Simulation summary

InSn2Te4 in P2/m was studied in r2SCAN, where its volume equals 33.0 Å³ per atom.
Within r2SCAN, Cu8Sn3 in C2/m is found to have a volume of 14.4 Å³ per atom.
Within LDA, BFe in Cmcm is found to have a net moment of 0.53 μB per atom. Measurements on BFe (Pnma) find a saturation moment per atom of 0.56 μB (extrapolated to 0 K).
AlMnNi5 in P4/mmm was studied in TM (remark: not the ground state; doubtful: it includes the strain energy of another functional's geometry), where its energy of formation equals -0.02 eV per atom.
Within TM, NiO4Pt in P-3m1 (under uniaxial strain of -3% in the [0001] direction) (remark: doubtful: the gap is so narrow that the bands may be inverted) is found to have a hole mass (harmonic mean over directions) of 2.273 m_e.
Within B1WC, MoO9Sr3Y2 in P-3m1 (at the lattice parameters of Ba3Y2MoO9) is found to have a theoretical smallest direct gap of 3.275 eV.
SnTe10Zr in Amm2 (at 4 gigapascals) was studied in r2SCAN+rVV10, where its longest distance from Te to its first shell of neighbours equals 3.995 Å and its change in volume equals -13.09 %.
Within r2SCAN, O5SeSn in C2/c (at 1.5 gigapascals) is found to have a lattice constant a of 6.914 Å, a lattice constant b of 8.700 Å, a lattice constant c of 7.138 Å, a density of 4.699 g/cm³, a mean distance to the nearest neighbour of 1.731 Å and a shortest distance from Sn to its first shell of neighbours of 1.929 Å.
CClLaN2 in P21/m (-3.6% equibiaxial strain in (001)) was studied in PBEsol, where its energy relative to the unstrained cell equals 28.06 meV/atom and its mean in-plane stress, positive in tension equals -8.198 GPa.
CdHg4S5 in I-4 was studied in vdW-DF2, where its elastic constant C44 equals 18.56 GPa, its Poisson's ratio (Hill average) equals 0.368, its longitudinal speed of sound in a polycrystal equals 3.066 km/s, its transverse speed of sound in a polycrystal equals 1.402 km/s and its elastic Debye temperature equals 152.4 K.
ordered Cd0.5Zn0.5Se in P4/mmm was studied in PBEsol, where its bulk modulus equals 76 GPa.
LuO6SbZn2 in R3 was studied in r2SCAN, where its mean electron mass equals 0.29 electron masses.
Within rMS-RPBEl, Li4Zn3 in R-3m (started as C2/m) is found to have a density of states within about 0.2 eV of the Fermi level of 0.334 states/eV per atom.
AuGaSr2 in R3m was studied in MS-B86bl (remark: doubtful: it includes the strain energy of another functional's geometry), where its energy of formation equals -0.57 eV per atom.
ordered ZrI2Br0.5Cl0.5 in Pm was studied in rev-vdW-DF2, where its density of states within about 0.2 eV of the Fermi level equals 0.524 states/eV per atom.
CoAu6In2 in C2/m was studied in PBEsol, where its energy of formation equals -0.02 eV per atom.